{"formula": "hexagonal Ti₅Si₃", "sg": "P6₃/mcm", "case": "S interstitial (Sᵢ), p(S₂) = 1 bar, compound formation neglected", "xc": "r2SCAN", "remark": "not checked against measurements; beyond the dilute limit, so only a formal value", "common logarithm of the equilibrium S-to-host atom ratio in solid solution at 100 °C": 44.0, "common logarithm of the equilibrium S-to-host atom ratio in solid solution at 400 °C": 21.7, "common logarithm of the equilibrium S-to-host atom ratio in solid solution at 800 °C": 11.5}
{"formula": "trigonal Ta₂N", "sg": "P3̄1m", "case": "S interstitial (Sᵢ), S pushes one N aside and takes its lattice position, S₂ atmosphere at 1 bar, barring compound formation", "xc": "r2SCAN+rVV10 on rescaled r2SCAN geometries", "remark": "not checked against measurements; the lowest interstitial has a host atom off its site, which may take a high barrier to reach; in the undisturbed crystal it would dissolve less, bind to vacancies more strongly and perhaps move faster", "common logarithm of the equilibrium S-to-host atom ratio in solid solution at 100 °C": -32.8, "common logarithm of the equilibrium S-to-host atom ratio in solid solution at 400 °C": -20.6, "common logarithm of the equilibrium S-to-host atom ratio in solid solution at 800 °C": -14.9}
{"formula": "cubic TaC", "sg": "Fm3̄m", "case": "S interstitial (Sᵢ), S pushes one C aside and takes its lattice position, S₂ atmosphere at 1 bar, barring compound formation", "xc": "r2SCAN", "remark": "not checked against measurements; the small cell strains the interstitial, raising its energy", "common logarithm of the equilibrium S-to-host atom ratio in solid solution at 100 °C": -90.9, "common logarithm of the equilibrium S-to-host atom ratio in solid solution at 400 °C": -52.4, "common logarithm of the equilibrium S-to-host atom ratio in solid solution at 800 °C": -34.4}
{"formula": "cubic CoSi", "sg": "P2₁3", "case": "S interstitial (Sᵢ), in equilibrium with H₂S and H₂ at 1 bar each, compound phases excluded", "xc": "r2SCAN+rVV10 on rescaled r2SCAN geometries", "remark": "not checked against measurements; the small cell strains the interstitial, raising its energy", "common logarithm of the equilibrium S-to-host atom ratio in solid solution at 100 °C": -98.9, "common logarithm of the equilibrium S-to-host atom ratio in solid solution at 400 °C": -56.1, "common logarithm of the equilibrium S-to-host atom ratio in solid solution at 800 °C": -36.0}